[rev-vdW-DF2] BTeF in R3m, #160: cell volume per atom = 20.1 Å³/atom
[LDA] ZrAuGa in P63mc, #186: cell volume per atom = 17.8 Å³/atom